First-principles data

r2SCAN on HSE06 geometries predicts that Sn on Hf's site next to W on Hf's site in monoclinic HfO2 (P21/c) (charge -2, spin 1, about C1 symmetry, nucleus: O with 3 Hf at 2.15 to 2.21 Å and 1 W at 2.16 Å, 2.16 Å from the atom with the most spin) (remark: in a test radical the isotropic part was over 25% off the all-electron value) has an isotropic ¹⁷O hyperfine constant A_iso of -4.39 MHz and an electron–nuclear dipolar coupling constant T for ¹⁷O (A∥ = A_iso + 2T) of -1.98 MHz.